Calculated properties

ligand substitution in aqueous medium according to [Cu(H2O)4]⁺ + C2H2N3⁻ → [Cu(C2H3N3)(OH)] + 3 H2O, ligand, in any protonation state: 1,2,4-triazole
functional: PBE0-D3(BJ)/SMD//B3LYP-D4 with 12 explicit outer waters
remark: the same calculation in ωB97M-V/SMD missed its lab check; the method's mean absolute error on like measurements is 2.2 log units
log10 of the binding constant at 25 °C: 7.4

ligand exchange in water (C2H7NO + [Ga(H2O)6]³⁺ ⇌ [Ga(C2H7NO)(H2O)4]³⁺ + 2 H2O), ligand, in any protonation state: ethanolamine
functional: r2SCAN-D4/SMD//B3LYP-D4 with 12 explicit outer waters
remark: the same calculation in ωB97M-V/SMD missed its lab check; the method's mean absolute error on like measurements is 1.9 log units
log10 of the binding constant at 25 °C: 7.4

the aqueous equilibrium [Zn(H2O)6]²⁺ + CH2N5⁻ ⇌ [Zn(CH2N5)(H2O)5]⁺ + H2O, ligand, in any protonation state: 5-aminotetrazolate
functional: ωB97M-V/SMD//B3LYP-D4 with 12 explicit outer waters
remark: this method missed its lab check; the method's mean absolute error on like measurements is 1.8 log units
log10 of the binding constant at 25 °C: 2.3
standard Gibbs energy of reaction at 25 °C: -12.9 kJ/mol

aqueous equilibrium [Ni(H2O)6]²⁺ + C2H4O7P2⁴⁻ ⇌ [Ni(C2H4O7P2)(H2O)4]²⁻ + 2 H2O, ligand, in any protonation state: 1-hydroxyethane-1,1-diphosphonate
functional: PBE0-D3(BJ)/SMD//B3LYP-D4 with no outer waters
remark: the same calculation in ωB97M-V/SMD missed its lab check; the method's mean absolute error on like measurements is 8.8 log units
log10 of the binding constant at 25 °C: 31.2

[Bi(NH3)5(H2O)3]³⁺(aq) + NH3(aq) ⇌ [Bi(NH3)6(H2O)2]³⁺(aq) + H2O
functional: r2SCAN-D4/SMD//B3LYP-D4 with 12 explicit outer waters
remark: the same calculation in ωB97M-V/SMD missed its lab check; the method's mean absolute error on like measurements is 1.9 log units
log10 of the binding constant at 25 °C: 0.8

the aqueous equilibrium [Pd(NH3)3(H2O)]²⁺ + NH3 ⇌ [Pd(NH3)4]²⁺ + H2O
functional: ωB97M-V/SMD//B3LYP-D4 with no outer waters
remark: this method missed its lab check; the method's mean absolute error on like measurements is 8.1 log units
log10 of the binding constant at 25 °C: 9.3
standard Gibbs energy of reaction at 25 °C: -53.3 kJ/mol

aqueous equilibrium [Y(H2O)8]³⁺ + C6H5O7³⁻ ⇌ [Y(C6H5O7)(H2O)5] + 3 H2O, ligand, in any protonation state: citrate
functional: PBE0-D3(BJ)/SMD//B3LYP-D4 with no outer waters
remark: the same calculation in ωB97M-V/SMD missed its lab check; the method's mean absolute error on like measurements is 8.8 log units
log10 of the binding constant at 25 °C: 23.9

aqueous complexation reaction [Y(H2O)8]³⁺ + Cl⁻ = [YCl(H2O)7]²⁺ + H2O
functional: PBE0-D3(BJ)/SMD//B3LYP-D4 with 12 explicit outer waters
remark: the same calculation in ωB97M-V/SMD missed its lab check; the method's mean absolute error on like measurements is 2.2 log units; a species may have a lower form
log10 of the binding constant at 25 °C: -1.0

aqueous equilibrium [GeF3]⁻ + F⁻ ⇌ [GeF4]²⁻
functional: ωB97M-V/SMD//B3LYP-D4 with no outer waters
remark: this method missed its lab check; the method's mean absolute error on like measurements is 8.1 log units
log10 of the binding constant at 25 °C: -2.7
standard Gibbs energy of reaction at 25 °C: 15.5 kJ/mol

the aqueous equilibrium [Cd(H2O)7]²⁺ + HPO4²⁻ ⇌ [Cd(HPO4)(H2O)5] + 2 H2O, ligand, in any protonation state: phosphate
functional: ωB97M-V/SMD//B3LYP-D4 with 12 explicit outer waters plus a DLPNO-CCSD(T) correction found without them
remark: the same calculation in ωB97M-V/SMD missed its lab check; the method's mean absolute error on like measurements is 2.3 log units
log10 of the binding constant at 25 °C: 5.1

the aqueous equilibrium [AuI2]⁻ + I⁻ ⇌ [AuI3]²⁻
functional: r2SCAN-D4/SMD//B3LYP-D4 with no outer waters
remark: the same calculation in ωB97M-V/SMD missed its lab check; the method's mean absolute error on like measurements is 8.8 log units
log10 of the binding constant at 25 °C: -5.7

the aqueous equilibrium [Co(H2O)6]²⁺ + C5H8NO2⁻ ⇌ [Co(C5H8NO2)(H2O)4]⁺ + 2 H2O, ligand, in any protonation state: L-prolinate
functional: PBE0-D3(BJ)/SMD//B3LYP-D4 with 12 explicit outer waters
remark: the same calculation in ωB97M-V/SMD missed its lab check; the method's mean absolute error on like measurements is 2.2 log units
log10 of the binding constant at 25 °C: 9.7

reaction [Sr(H2O)9]²⁺ + C2H6O7P2²⁻ ⇌ [Sr(C2H6O7P2)(H2O)5] + 4 H2O in aqueous solution, ligand, in any protonation state: 1-hydroxyethane-1,1-diphosphonate
functional: LC-ωPBE-D3(BJ)/SMD//B3LYP-D4 with no outer waters
remark: the same calculation in ωB97M-V/SMD missed its lab check; the method's mean absolute error on like measurements is 8.8 log units
log10 of the binding constant at 25 °C: 13.2

[Ru(HO2)(H2O)5]²⁺ + HO2⁻ = [Ru(HO2)2(H2O)4]⁺ + H2O (aqueous), ligand, in any protonation state: peroxide
functional: ωB97M-V/C-PCM//B3LYP-D4 with no outer waters
remark: the same calculation in ωB97M-V/SMD missed its lab check
log10 of the binding constant at 25 °C: 31.1

reaction [In(C2H4NO2)(H2O)4]²⁺ + C2H4NO2⁻ ⇌ [In(C2H4NO2)2(H2O)2]⁺ + 2 H2O in aqueous solution, ligand, in any protonation state: glycinate
functional: ωB97M-V/SMD//B3LYP-D4 with 12 explicit outer waters
remark: this method missed its lab check; the method's mean absolute error on like measurements is 1.8 log units
log10 of the binding constant at 25 °C: 7.2
standard Gibbs energy of reaction at 25 °C: -41.2 kJ/mol

aqueous complexation reaction [Hg(NH3)2(H2O)3]2+ + NH3 = [Hg(NH3)3(H2O)2]2+ + H2O
functional: ωB97M-V/SMD//B3LYP-D4 with no outer waters
remark: this method missed its lab check; the method's mean absolute error on like measurements is 8.1 log units
log10 of the binding constant at 25 °C: 3.4
standard Gibbs energy of reaction at 25 °C: -19.2 kJ/mol

the aqueous equilibrium [Ga(H2O)6]³⁺ + C2H4N4 ⇌ [Ga(C2H4N4)(H2O)5]³⁺ + H2O, ligand, in any protonation state: 3-amino-1,2,4-triazole
functional: PBE0-D3(BJ)/SMD//B3LYP-D4 with 12 explicit outer waters
remark: the same calculation in ωB97M-V/SMD missed its lab check; the method's mean absolute error on like measurements is 2.2 log units
log10 of the binding constant at 25 °C: 4.9

[Fe(H2O)6]³⁺ + C3H3N2⁻ ⇌ [Fe(C3H4N2)(OH)(H2O)4]²⁺ + H2O in water, ligand, in any protonation state: imidazole
functional: PBE0-D3(BJ)/SMD//B3LYP-D4 with 12 explicit outer waters
remark: the same calculation in ωB97M-V/SMD missed its lab check; the method's mean absolute error on like measurements is 2.2 log units; a structure keeps a stray imaginary mode
log10 of the binding constant at 25 °C: 16.9

aqueous ligand exchange [RuF(H2O)5]²⁺ + F⁻ → [RuF2(H2O)4]⁺ + H2O
functional: r2SCAN-D4/SMD//B3LYP-D4 with 12 explicit outer waters
remark: the same calculation in ωB97M-V/SMD missed its lab check; the method's mean absolute error on like measurements is 1.9 log units
log10 of the binding constant at 25 °C: 2.0

the aqueous equilibrium [Pb(H2O)6]²⁺ + HPO4²⁻ ⇌ [Pb(HPO4)(H2O)3] + 3 H2O, ligand, in any protonation state: phosphate
functional: ωB97M-V/C-PCM//B3LYP-D4 with no outer waters
remark: the same calculation in ωB97M-V/SMD missed its lab check
log10 of the binding constant at 25 °C: 23.4

ligand exchange in water (C3H10N2 + [Ru(H2O)6]³⁺ ⇌ [Ru(C3H10N2)(H2O)4]³⁺ + 2 H2O), ligand, in any protonation state: 1,3-diaminopropane
functional: ωB97M-V/C-PCM//B3LYP-D4 with no outer waters
remark: the same calculation in ωB97M-V/SMD missed its lab check
log10 of the binding constant at 25 °C: 34.7

complexation reaction [Ga(H2O)6]³⁺ + C4H5NO4²⁻ = [Ga(C4H5NO4)(H2O)3]⁺ + 3 H2O in water, ligand, in any protonation state: iminodiacetate
functional: PBE0-D3(BJ)/SMD//B3LYP-D4 with 12 explicit outer waters
remark: the same calculation in ωB97M-V/SMD missed its lab check; the method's mean absolute error on like measurements is 2.2 log units; a structure keeps a stray imaginary mode
log10 of the binding constant at 25 °C: 20.1

[Fe(H2O)6]²⁺ + H3SiO4⁻ = [Fe(H3SiO4)(H2O)5]⁺ + H2O (aqueous), ligand, in any protonation state: silicate
functional: ωB97M-V/C-PCM//B3LYP-D4 with no outer waters
remark: the same calculation in ωB97M-V/SMD missed its lab check
log10 of the binding constant at 25 °C: 16.8

the aqueous equilibrium [Cr(HO2)(H2O)5]²⁺ + HO2⁻ ⇌ [Cr(HO2)2(H2O)4]⁺ + H2O, ligand, in any protonation state: peroxide
functional: r2SCAN-D4/SMD//B3LYP-D4 with no outer waters
remark: the same calculation in ωB97M-V/SMD missed its lab check; the method's mean absolute error on like measurements is 8.8 log units
log10 of the binding constant at 25 °C: 20.7

the aqueous equilibrium [Al(H2O)6]³⁺ + C7H4O3²⁻ ⇌ [Al(C7H4O3)(H2O)4]⁺ + 2 H2O, ligand, in any protonation state: salicylate
functional: r2SCAN-D4/SMD//B3LYP-D4 with no outer waters
remark: the same calculation in ωB97M-V/SMD missed its lab check; the method's mean absolute error on like measurements is 8.8 log units
log10 of the binding constant at 25 °C: 34.1

aqueous complexation reaction [La(H2O)9]³⁺ + F⁻ = [LaF(H2O)8]²⁺ + H2O
functional: ωB97M-V/C-PCM//B3LYP-D4 with no outer waters
remark: the same calculation in ωB97M-V/SMD missed its lab check
log10 of the binding constant at 25 °C: 18.7

the aqueous equilibrium [Cu(H2O)6]²⁺ + F⁻ ⇌ [CuF(H2O)5]⁺ + H2O
functional: PBE0-D3(BJ)/SMD//B3LYP-D4 with 12 explicit outer waters
remark: the same calculation in ωB97M-V/SMD missed its lab check; the method's mean absolute error on like measurements is 2.2 log units
log10 of the binding constant at 25 °C: 2.6

aqueous-phase ligand substitution [HfCl3(H2O)5]⁺ + Cl⁻ → [HfCl4(H2O)2] + 3 H2O
functional: ωB97M-V/SMD//B3LYP-D4 with 12 explicit outer waters plus a DLPNO-CCSD(T) correction found without them
remark: the same calculation in ωB97M-V/SMD missed its lab check; the method's mean absolute error on like measurements is 2.3 log units
log10 of the binding constant at 25 °C: 3.1

[Co(H2O)6]²⁺ + C6H4N3⁻ = [Co(C6H4N3)(H2O)5]⁺ + H2O (aqueous), ligand, in any protonation state: benzotriazole
functional: PBE0-D3(BJ)/SMD//B3LYP-D4 with no outer waters
remark: the same calculation in ωB97M-V/SMD missed its lab check; the method's mean absolute error on like measurements is 8.8 log units
log10 of the binding constant at 25 °C: 8.4

reaction [Cu(H2O)6]²⁺ + C3H3N2⁻ ⇌ [Cu(C3H4N2)(OH)(H2O)3]⁺ + 2 H2O in aqueous solution, ligand, in any protonation state: imidazole
functional: r2SCAN-D4/SMD//B3LYP-D4 with no outer waters
remark: the same calculation in ωB97M-V/SMD missed its lab check; the method's mean absolute error on like measurements is 8.8 log units
log10 of the binding constant at 25 °C: 20.5

the aqueous equilibrium [TiF5(H2O)]²⁻ + F⁻ ⇌ [TiF6]³⁻ + H2O
functional: ωB97M-V/C-PCM//B3LYP-D4 with no outer waters
remark: the same calculation in ωB97M-V/SMD missed its lab check
log10 of the binding constant at 25 °C: 5.3

ligand substitution in aqueous medium according to [Ni(C2H4NO2)(H2O)4]⁺ + C2H4NO2⁻ → [Ni(C2H4NO2)2(H2O)2] + 2 H2O, ligand, in any protonation state: glycinate
functional: ωB97M-V/SMD//B3LYP-D4 with 12 explicit outer waters
remark: this method missed its lab check; the method's mean absolute error on like measurements is 1.8 log units
log10 of the binding constant at 25 °C: 3.8
standard Gibbs energy of reaction at 25 °C: -21.8 kJ/mol